DFT results

crystal & space group & theory & result & measured \\
\hline
SSb$_{4}$Se$_{5}$ & Pmn2$_{1}$ & PBE+D3(BJ) & ρ$_{calc}$ 5.831 g/cc; mean nearest-neighbor separation 2.657 Å; lattice parameter along the a axis 3.966 Å; cell length b 11.68 Å; c lattice constant 11.24 Å; mean nearest-neighbour distance of Se 2.702 Å & - \\
GaO$_{3}$Sc & Cm & PBEsol & ρ$_{calc}$ 4.849 g/cc; mean nearest-neighbor separation 1.942 Å; lattice parameter along the a axis 11.76 Å; cell length b 3.087 Å; c lattice constant 6.408 Å; β angle of the conventional unit cell 106.7 deg & - \\
Lu$_{2}$O$_{2}$S & Ima2 & r2SCAN & ρ$_{calc}$ 8.422 g/cc; mean nearest-neighbor separation 2.297 Å; lattice parameter along the a axis 9.562 Å; cell length b 5.838 Å; c lattice constant 5.848 Å; average distance from S to its 4 nearest neighbors 2.673 Å & Lu2O2S (P-3m1): density = 8.9 g/cm³ \\
Au$_{2}$KNa$_{5}$O$_{2}$ & I4/mmm & PBEsol & ρ$_{calc}$ 4.749 g/cc; mean nearest-neighbor separation 2.503 Å; lattice parameter along the a axis 6.449 Å; c lattice constant 9.753 Å; average distance from K to its 2 nearest neighbors 2.584 Å; average distance from Na to its 2 nearest neighbors 2.286 Å & - \\
HfS$_{8}$Sn$_{2}$Ti & C2/m & PBEsol & ρ$_{calc}$ 4.532 g/cc; mean nearest-neighbor separation 2.484 Å; lattice parameter along the a axis 12.31 Å; cell length b 7.287 Å; c lattice constant 7.040 Å; β angle of the conventional unit cell 123.3 deg & - \\
Cu$_{3}$SSe$_{3}$Ta & R3m & PBEsol & ρ$_{calc}$ 6.190 g/cc; mean nearest-neighbor separation 2.355 Å; lattice parameter along the a axis 7.793 Å; c lattice constant 9.801 Å; average distance from S to its 4 nearest neighbors 2.305 Å; average distance from Se to its 4 nearest neighbors 2.444 Å & - \\
FeMn$_{3}$Ni$_{7}$Pt$_{5}$ & P2 & PBEsol & ρ$_{calc}$ 13.45 g/cc; mean nearest-neighbor separation 2.533 Å; lattice parameter along the a axis 5.180 Å; cell length b 7.380 Å; c lattice constant 5.190 Å; β angle of the conventional unit cell 91.03 deg & - \\
BCo$_{2}$Ni$_{2}$Y & C222 & PBEsol & ρ$_{calc}$ 7.845 g/cc; mean nearest-neighbor separation 2.215 Å; lattice parameter along the a axis 4.899 Å; cell length b 8.463 Å; c lattice constant 6.840 Å; average distance from Ni to its 2 nearest neighbors 2.224 Å & - \\
S$_{2}$TaTe$_{2}$Zr & P2/m & PBE+D3(BJ) & ρ$_{calc}$ 6.978 g/cc; mean nearest-neighbor separation 2.602 Å; lattice parameter along the a axis 6.221 Å; cell length b 3.526 Å; c lattice constant 6.436 Å; β angle of the conventional unit cell 94.58 deg & - \\
Ag$_{3}$AuCs$_{4}$O$_{4}$ & Fmm2 & PBEsol & ρ$_{calc}$ 5.894 g/cc; mean nearest-neighbor separation 2.328 Å; lattice parameter along the a axis 6.138 Å; cell length b 14.19 Å; c lattice constant 14.45 Å; average distance from Au to its 2 nearest neighbors 2.012 Å & - \\
AsP$_{3}$Sn$_{4}$ & Pm$\bar{3}$m & PBEsol & ρ$_{calc}$ 6.186 g/cc; mean nearest-neighbor separation 2.784 Å; lattice parameter along the a axis 5.567 Å; average distance from P to its 6 nearest neighbors 2.784 Å; average distance from As to its 6 nearest neighbors 2.784 Å & - \\
Cs3RbO2 & Pn-3m & PBEsol & ρ$_{calc}$ 5.003 g/cc; mean nearest-neighbor separation 3.030 Å; lattice parameter along the a axis 6.998 Å; average distance from Rb to its 4 nearest neighbors 3.030 Å; average distance from Cs to its 4 nearest neighbors 3.030 Å & - \\
germanium diselenide & P3$_{1}$21 & PBEsol & ρ$_{calc}$ 4.885 g/cc; mean nearest-neighbor separation 2.389 Å; lattice parameter along the a axis 6.072 Å; c lattice constant 7.365 Å; average distance from Ge to its 4 nearest neighbors 2.392 Å & GeSe2 (amorphous): density = 4.16 g/cm³ (293 K) \\
Na$_{2}$OS$_{5}$Ta$_{2}$ & I4/mmm & LDA & ρ$_{calc}$ 4.975 g/cc; mean nearest-neighbor separation 2.413 Å; lattice parameter along the a axis 6.773 Å; c lattice constant 8.501 Å; average distance from O to its 2 nearest neighbors 1.932 Å; average distance from S to its 2 nearest neighbors 2.386 Å & - \\
Co$_{3}$Ni$_{3}$S$_{3}$Sn$_{4}$Te & Cm & PBEsol & ρ$_{calc}$ 7.800 g/cc; mean nearest-neighbor separation 2.315 Å; lattice parameter along the a axis 9.508 Å; cell length b 5.364 Å; c lattice constant 9.306 Å; β angle of the conventional unit cell 109.4 deg & - \\
BiSbSe$_{3}$ & R3m & PBE+D3(BJ) & ρ$_{calc}$ 6.924 g/cc; mean nearest-neighbor separation 2.865 Å; lattice parameter along the a axis 4.086 Å; c lattice constant 28.25 Å; average distance from Se to its 3 nearest neighbors 2.886 Å & - \\
Ge$_{3}$Si$_{5}$ & P$\bar{4}$3m & PBEsol & ρ$_{calc}$ 3.524 g/cc; mean nearest-neighbor separation 2.380 Å; lattice parameter along the a axis 5.527 Å; average distance from Ge to its 4 nearest neighbors 2.402 Å; average distance from Si to its 4 nearest neighbors 2.388 Å & - \\
CSi$_{3}$ & P3 & PBE & ρ$_{calc}$ 2.682 g/cc; mean nearest-neighbor separation 1.943 Å; lattice parameter along the a axis 5.994 Å; c lattice constant 5.746 Å; average distance from C to its 4 nearest neighbors 1.895 Å & - \\
NbRu$_{5}$TaTi$_{3}$ & Pm & r2SCAN & ρ$_{calc}$ 10.23 g/cc; mean nearest-neighbor separation 2.672 Å; lattice parameter along the a axis 6.942 Å; cell length b 3.103 Å; c lattice constant 6.954 Å; β angle of the conventional unit cell 90.16 deg & - \\
Si$_{3}$Sn & P3m1 & r2SCAN & ρ$_{calc}$ 3.589 g/cc; mean nearest-neighbor separation 2.434 Å; lattice parameter along the a axis 4.034 Å; c lattice constant 13.32 Å; average distance from Si to its 4 nearest neighbors 2.462 Å & - \\
Zn2SnSiO6 & R3 & PBEsol & ρ$_{calc}$ 6.089 g/cc; mean nearest-neighbor separation 1.876 Å; lattice parameter along the a axis 5.078 Å; c lattice constant 13.69 Å; average distance from Sn to its 6 nearest neighbors 2.068 Å; average distance from Si to its 6 nearest neighbors 1.821 Å & - \\
NaLi3H8O4Cl4 & C2/m & PBE & ρ$_{calc}$ 1.727 g/cc; mean nearest-neighbor separation 1.460 Å; lattice parameter along the a axis 8.190 Å; cell length b 7.846 Å; c lattice constant 7.715 Å; β angle of the conventional unit cell 91.37 deg & - \\
N$_{4}$Nb$_{3}$P$_{2}$Ta$_{3}$ & P1 & PBEsol & ρ$_{calc}$ 10.49 g/cc; mean nearest-neighbor separation 2.261 Å; lattice parameter along the a axis 4.287 Å; cell length b 5.779 Å; c lattice constant 6.808 Å; average distance from P to its 6 nearest neighbors 2.381 Å & - \\
AlAs$_{4}$Ga$_{2}$In$_{2}$P & Cm & r2SCAN & ρ$_{calc}$ 4.953 g/cc; mean nearest-neighbor separation 2.465 Å; lattice parameter along the a axis 21.30 Å; cell length b 4.091 Å; c lattice constant 5.810 Å; β angle of the conventional unit cell 105.7 deg & - \\